When Ni3Se4O10Cl2 [C2/m] is calculated with r²SCAN+U, the shear modulus G is 29 GPa and the elastic modulus is 73 GPa.
As measured, NaBiO3 (R-3) has a density of 6.5 g/cm³ (given as relative density). When ilmenite NaBiO3 [R-3] is calculated with r²SCANh, the theoretical smallest valence-to-conduction band separation at the same k-point is 2.69 eV, the crystal density is 6.57 g cm⁻³ and the energy above the lowest-energy combination of other phases is -12 meV atom⁻¹.
We ran r²SCAN+U on Nd2NiMnO6 double perovskite and found that its shear modulus G is 85 GPa and its elastic modulus is 220 GPa.
When Cu3InTe4 [P-4m2] is calculated with r²SCAN+rVV10, the volume is 27.0 Å³/atom.